Simulation summary

4-fold vacancy in Y<sub>2</sub>O<sub>3</sub> (Δμ(O) = −3 eV) / VASP (HSE06 single points, Freysoldt) / depth of the first electron: 2.71 eV / relaxation energy of the first electron: 0.970 eV / optical depth of the first electron: 3.68 eV / binding energy: 0.000 eV
4-fold vacancy in HfO<sub>2</sub> (Δμ(O) = −1 eV) / VASP (PBEsol, Makov-Payne) / depth of the first electron: 1.83 eV / relaxation energy of the first electron: 1.11 eV / binding energy: 0.000 eV